DFT results

compound & symmetry & functional & volume [Å³ per atom] \\
\hline
Hf2CaSrSb4 & P2/m & PET-OMat-S (machine-learned potential) & 29.2 \\
Zn2MgO3 & Pmn2_1 & r²SCAN & 11.8 \\